[HSE06] palmierite-type Sr3V2O8, phosphorus incorporated on the vanadium sublattice, 1 in 8: lattice constant a = 5.606 Å, lattice constant c = 20.00 Å, mean distance from the doped site to its 4 nearest neighbours = 1.545 Å, change in volume per atom = -1.139 %
[PBEsol] AlB2-type ScZn2(11-20) surface, 6.4 Å film: density of states within about 0.2 eV of the Fermi level = 1.216 states/eV per atom
[r²SCAN] Sc8 Se3 Si4 Te1 (R-3m, #166): energy of formation = -1.3 eV per atom
[PET-OMAD-S (machine-learned potential)] N1 Ta1 Ti1 (P3m1, #156): bulk modulus = 217 GPa
[r²SCAN] V9 W1(100) surface (P2_1/m, #11), 14.0 Å film: mean distance to the nearest neighbour = 2.434 Å, distance between the film's outermost nuclei = 12.91 Å, shortest distance between two atoms = 2.184 Å
[PET-OMat-S (machine-learned potential)] D0c Pt3Al, germanium incorporated on the platinum sublattice (site 1 of 2), 1 in 24: substitution energy = 0.1 eV
[PBEsol] Co1 Rh2 Te4, (001)-cut slab, about 12 Å thick (on the ordered crystal's own axes), with S for the outermost Te: work function = 5.1 eV
[r²SCAN] C11b Ti2Pd, arsenic incorporated on the palladium sublattice, 1 in 9: lattice constant a = 3.129 Å, lattice constant c = 9.786 Å, mean distance from the doped site to its 8 nearest neighbours = 2.717 Å, change in volume per atom = 0.229 %
[PBEsol] Fe1 Pd9 Sn2 (P4/mmm, #123), neutral vacancy on the palladium sublattice (site 3 of 4), 24-atom cell, from the pure elements: defect formation energy = 1.3 eV
[r2SCAN+SOC] Ag4 O5 Te1(001) surface (I4/m, #87), 3.9 Å film: electron affinity = 5.3 eV
[PET-OMAD-S (machine-learned potential)] Ag2 Sn1 Te3 (Cc, #9), neutral native tin interstitial, 36-atom cell, from the pure elements: defect formation energy = 0.4 eV
[SevenNet-0 (machine-learned potential)] Co2 Fe4 Ti7 (C2/m, #12): transverse speed of sound in a polycrystal = 2.185 km/s, elastic Debye temperature = 309.5 K
[PET-OMAD-S (machine-learned potential)] As1 La1 Ru2 Si1 (I4mm, #107): elastic constant C44 = 75.18 GPa, Poisson's ratio (Hill average) = 0.266, longitudinal speed of sound in a polycrystal = 5.214 km/s, transverse speed of sound in a polycrystal = 2.943 km/s, elastic Debye temperature = 373.4 K
[HSE06] Ba1 O3 Sn1 (I4/mcm, #140), nitrogen incorporated on the oxygen sublattice (site 2 of 2), 1 in 18: calculated widest gap near the Fermi level = 1.926 eV, calculated gap between filled and empty levels = 1.926 eV, net spin moment of the cell = 1 μB, largest spin moment on one atom = 0.585 μB [expt.: undoped Ba1 O3 Sn1 (cubic perovskite, Pm-3m): band gap = 3.0 eV (indirect, approximate)]
[HSE06] Au2 Ba1 Se4 Sn1 (I222, #23): mean electron mass = 0.36 electron masses
[r2SCAN+SOC] Al3 Ni4 Zn1 (P4/mmm, #123): density of states within about 0.4 eV of the Fermi level = 0.466 states/eV per atom
[LAK] In4GaAs5 (R3m), (11-20) surface, 8.5 Å film (remark: doubtful: it includes the strain energy of another functional's geometry): surface energy = 0.5 J/m²
[PBEsol] Al1 As3 Ga4 N2 (R3m, #160): energy of formation = -0.2 eV per atom
[r²SCAN] Mg1 Si1 Sr1(100) surface (Pnma, #62), 7.7 Å film: surface energy = 1.1 J/m²
[optB88-vdW] Ag1 P1 S1(100) surface (Pnma, #62), 11.8 Å film (remark: doubtful: it includes the strain energy of another functional's geometry): surface energy = 0.4 J/m²
[PET-OMAD-S (machine-learned potential)] La4InCl5 (P-1), S substituting for Cl (site 2 of 3), 1 in 20: substitution energy = -0.3 eV
[PBEsol] B2 C1 Pu1 (R-3m, #166), neutral vacancy on the boron sublattice, 24-atom cell: density of states within about 0.4 eV of the Fermi level = 1.351 states/eV per atom, spin polarisation near the Fermi level = 79.70 %, net spin moment of the cell = 28.34 μB, largest spin moment on one atom = 4.236 μB
[LDA+SOC] MnIr2Al3 (P4/mmm), Hg substituting for Al (8-fold site), 1 in 12: density of states within about 0.4 eV of the Fermi level = 0.449 states/eV per atom, net spin moment of the cell = 8.35 μB, largest spin moment on one atom = 2.084 μB, largest orbital moment on one atom, in size = 0.057 μB
[HSE06] Cl2 Pd1, neutral vacancy on the chlorine sublattice in a sheet, 36-atom cell: ionization potential = 6.9 eV
[r2SCAN+rVV10] Br3 In1 Mg1(010) surface (Pnma, #62), 3.9 Å film (remark: doubtful: it includes the strain energy of another functional's geometry): surface energy = 0.2 J/m²
[HSE06] Ti1 W6 (R-3m, #166): density of states within about 0.4 eV of the Fermi level = 0.380 states/eV per atom
[r2SCAN+D3(BJ)] BaSe2O5 (C2/c), sheet, 2 layers: ionization potential = 6.5 eV
[PBEsol] Al3 Ti1 (R-3m, #166), neutral antisite aluminum on the titanium sublattice, 36-atom cell, Ti-rich: defect formation energy = 0.0 eV
[rev-vdW-DF2] Ta1 Ti3(100) surface (Imm2, #44), 7.0 Å film: density of states within about 0.2 eV of the Fermi level = 1.537 states/eV per atom
[r²SCAN] Ag1 Al1 Y1 (P-62m, #189): lattice constant a = 7.224 Å, lattice constant c = 4.231 Å, density = 5.829 g/cm³, mean distance to the nearest neighbour = 2.836 Å, shortest distance between two atoms = 2.713 Å
[HSE06] W2Mo3S2Se8, Bi substituting for Mo (site 3 of 3) in a sheet, 1 in 6 (remark: doubtful: a hybrid seldom loses a moment, so this one has probably kept a false state from its start): calculated widest gap near the Fermi level = 0.651 eV, calculated gap between filled and empty levels = 0.000 eV, net spin moment of the cell = 0.000 μB, largest spin moment on one atom = 0.000 μB
[PBEsol] TlSe-type In0.5Ga0.5Te (I4/mcm, #140): volume = 29 Å³ per atom